{"compound": "In2Al3GaAs4P2", "space_group": "Cm", "method": "HSE", "minimum distance from P to its nearest neighbors [Å]": 2.446, "maximum distance from P to its first-shell neighbors [Å]": 2.559}